## rhombohedral Br1 Rh1 Te1 (R3m)
rVV10 results
hole effective mass mh* harmonically averaged over directions: 0.910 m0

## C2H4N2S2 (P21/c)
vdW-DF-cx results
remark: doubtful
hole effective mass mh* harmonically averaged over directions: 2.610 m0

## monoclinic C5 Os1 Se5 (C2/c), lattice parameters set to C5FeSe5 values
rVV10 results
hole effective mass mh* harmonically averaged over directions: 1.127 m0

## rhombohedral AgGaS2 (silver gallium sulfide) (R-3m)
optB88-vdW results
hole effective mass mh* harmonically averaged over directions: 0.604 m0

## orthorhombic As3 B1 Ga2 (Cmc21)
PBEsol results
remark: doubtful: the gap is so narrow that the bands may be inverted
hole effective mass mh* harmonically averaged over directions: 0.147 m0

## orthorhombic Cd1 O4 Sn1 Zn1 (Pmma), uniaxially strained by -3% along [001], zero transverse strain
optB88-vdW results
remark: doubtful
hole effective mass mh* harmonically averaged over directions: 3.175 m0

## trigonal Ga8 S3 Se5 (P3m1)
LDA results
hole effective mass mh* harmonically averaged over directions: 0.339 m0

## monoclinic As4 Ga5 In1 P2 (Pm), (001) plane strained biaxially by +2.4%
PBEsol results
remark: doubtful: the gap is so narrow that the bands may be inverted
hole effective mass mh* harmonically averaged over directions: 0.210 m0